Simulation summary

| Formula | Functional | Thermodynamic trap depth for the first electron [eV] | Optical ionisation energy of the first captured electron [eV] | Effective correlation energy U [eV] |
|---|---|---|---|---|
| fourfold-coordinated vacancy adjacent to one Sn dopant in polar HfO₂ at Δμ(O) = −3 eV | HSE06 | 2.87 | 4.48 | -0.510 |